| Formula | Space group | System | Method | Remark | Result |
|---|---|---|---|---|---|
| (10-11) rhombohedral Ga2Ir2Ta2Zr surface | R-3m | slab thickness = 7.4 Å | r2SCAN+SOC | - | density of states N(E) averaged over approximately EF ± 0.2 eV 0.658 states/eV per atom |
| cubic Sn2Ir | Fm-3m | - | HSE06 | - | density of states N(E) averaged over approximately EF ± 0.2 eV 0.350 states/eV per atom; average band velocity magnitude at EF 9.233 10⁵ m/s |
| (100) tetragonal Cu3Pd surface | I4/mmm | slab thickness = 3.7 Å | BLYP | doubtful: the k-mesh, or the interpolation on it, may be too coarse | density of states N(E) averaged over approximately EF ± 0.2 eV 0.458 states/eV per atom |
| D019 Ti3Sn | P63/mmc | - | PBEsol | - | density of states N(E) averaged over approximately EF ± 0.2 eV 1.078 states/eV per atom |
| rhombohedral Al4GaAg2 | R-3m | - | HSE06 | doubtful | density of states N(E) averaged over approximately EF ± 0.2 eV 0.269 states/eV per atom |
| Sc4GeS3 | I4/mmm | (100) surface, 10.5 Å film | HSE06 | - | density of states N(E) averaged over approximately EF ± 0.2 eV 0.247 states/eV per atom |
| NiPd2Pt2Fe4 | - | film, in (100) orientation,, ~11 Å thick, indexed on the ordered crystal's axes, outermost Pd replaced by Mn | HSE06 | - | density of states N(E) averaged over approximately EF ± 0.2 eV 0.269 states/eV per atom; spin polarization around the Fermi energy -22.79 %; maximum spin magnetic moment on a single atom 4.221 μB |
| (10-10) hexagonal nickel germanide surface | P6/mmm | slab thickness = 10.0 Å | r²SCAN | - | density of states N(E) averaged over approximately EF ± 0.2 eV 0.619 states/eV per atom |
| (110) tetragonal Ni2Ru2Mo surface | I4mm | slab thickness = 7.4 Å | r2SCAN+rVV10 | - | density of states N(E) averaged over approximately EF ± 0.2 eV 1.384 states/eV per atom |
| (100) tetragonal Ta2HfGe2 surface | P4/mbm | slab thickness = 6.9 Å | r²SCAN | - | density of states N(E) averaged over approximately EF ± 0.2 eV 0.810 states/eV per atom |
| (010) monoclinic Mo2P3As surface | Cm | slab thickness = 7.9 Å | LDA | - | density of states N(E) averaged over approximately EF ± 0.2 eV 0.768 states/eV per atom |
| (100) monoclinic Al2V5 surface | C2/m | slab thickness = 9.1 Å | r²SCAN | - | density of states N(E) averaged over approximately EF ± 0.2 eV 0.932 states/eV per atom |
| orthorhombic IrTi3 | Immm | - | HSE03 | - | density of states N(E) averaged over approximately EF ± 0.2 eV 0.850 states/eV per atom; average band velocity magnitude at EF 3.272 10⁵ m/s |
| monoclinic Sn2Ag3Au4 | C2/m | - | MS1 | - | density of states N(E) averaged over approximately EF ± 0.2 eV 0.242 states/eV per atom |
| Al2NiTi | - | film, in (001) orientation,, ~12 Å thick, indexed on the ordered crystal's axes, outermost Al replaced by Ag | r²SCAN | - | density of states N(E) averaged over approximately EF ± 0.2 eV 0.509 states/eV per atom |
| (11-20) rhombohedral vanadium aluminum carbide surface | R3m | slab thickness = 7.2 Å | r2SCAN+D3(BJ)-ATM | - | density of states N(E) averaged over approximately EF ± 0.2 eV 0.572 states/eV per atom |
| Sr2Ir2Sn | C2/c | - | MS0 | - | density of states N(E) averaged over approximately EF ± 0.2 eV 0.257 states/eV per atom |
| Zr8CN2 | C2/m | (001) surface, 14.6 Å film | PBEsol | - | density of states N(E) averaged over approximately EF ± 0.2 eV 0.938 states/eV per atom |
| AgPt4 | - | film, in (101) orientation,, t_film ≈ 10 Å, surface ∥ parent {531}_cubic, outermost Pt → Ni | PBEsol | - | density of states N(E) averaged over approximately EF ± 0.2 eV 1.362 states/eV per atom; spin polarization around the Fermi energy -23.88 %; maximum spin magnetic moment on a single atom 0.816 μB |
| (100) tetragonal PtSrAs surface | I4_1md | slab thickness = 12.8 Å | HSE06 | doubtful | density of states N(E) averaged over approximately EF ± 0.2 eV 0.326 states/eV per atom |
| (11-20) trigonal AlCuW surface | P3_112 | slab thickness = 8.8 Å | optB88-vdW | - | density of states N(E) averaged over approximately EF ± 0.2 eV 0.759 states/eV per atom |
| (11-20) rhombohedral Ni3PdCo surface | R3m | slab thickness = 5.1 Å | LDA | - | density of states N(E) averaged over approximately EF ± 0.2 eV 1.651 states/eV per atom; spin polarization around the Fermi energy -81.43 %; maximum spin magnetic moment on a single atom 1.915 μB |
| (10-10) hexagonal Fe2Mg surface | P6_3/mmc | slab thickness = 12.4 Å | HSE06 | doubtful: the cells may be in different spin or electronic states, so their differences needn't come from the stated change | density of states N(E) averaged over approximately EF ± 0.2 eV 0.301 states/eV per atom; spin polarization around the Fermi energy 9.58 %; maximum spin magnetic moment on a single atom 3.293 μB |
| HfScMg | - | film, in (100) orientation,, roughly 8 angstroms thick | LDA | - | density of states N(E) averaged over approximately EF ± 0.2 eV 1.266 states/eV per atom |
| rhombohedral ZnPdSr2 | R3m | - | r²SCAN | - | density of states N(E) averaged over approximately EF ± 0.2 eV 0.584 states/eV per atom |
| 1T-palladium diselenide | - | ultrathin sheet, 4 ML | LDA | - | density of states N(E) averaged over approximately EF ± 0.2 eV 0.413 states/eV per atom |
| B2 AlOs | - | - | LDA | - | density of states N(E) averaged over approximately EF ± 0.2 eV 0.614 states/eV per atom; average band velocity magnitude at EF 7.308 10⁵ m/s |
| (110) tetragonal RuTaHf2 surface | P4/mmm | slab thickness = 11.3 Å | r2SCAN+SOC | - | density of states N(E) averaged over approximately EF ± 0.2 eV 0.853 states/eV per atom |
| (110) tetragonal CuAg3 surface | P4/mmm | slab thickness = 8.0 Å | WC | doubtful | density of states N(E) averaged over approximately EF ± 0.2 eV 0.362 states/eV per atom |
| (10-11) rhombohedral Al3Ga3Y2 surface | R-3m | slab thickness = 10.4 Å | r2SCAN+rVV10 | - | density of states N(E) averaged over approximately EF ± 0.2 eV 0.410 states/eV per atom |
| (11-20) rhombohedral Ga2PdSr surface | R-3m | slab thickness = 4.3 Å | LDA | - | density of states N(E) averaged over approximately EF ± 0.2 eV 0.597 states/eV per atom |
| Cu7Ag | - | film, in (100) orientation,, roughly 7 angstroms thick | N12-SX | - | density of states N(E) averaged over approximately EF ± 0.2 eV 0.287 states/eV per atom |